Computed values

PBEsol on HSE06 geometries gives the C–O complex ($\mathrm{C_{N}}$–$\mathrm{O_{N}}$) in aluminum nitride (charge -1, spin 1/2, about Cs symmetry, nucleus: Al with 4 N at 1.89 to 1.93 Å, 2.94 Å from the atom with the most spin) (remark: this charge is never the stable one; the isotropic part lacks core polarization) an isotropic ²⁷Al hyperfine coupling a of -4.23 MHz and an axial ²⁷Al hyperfine coupling b (A∥ = a + 2b) of 2.66 MHz.